Calculated properties

* Pd in Fm-3m, interstitial I, under 1 bar of I2, if no compound forms: DFT (r2SCAN) (remark: not checked against measurements; run without spin, though r2SCAN would give the crystal moments; the small cell strains the interstitial, raising its energy) log10 of the solubility in I atoms per host atom (100 °C) -61.1, log10 of the solubility in I atoms per host atom (400 °C) -35.7, log10 of the solubility in I atoms per host atom (800 °C) -23.9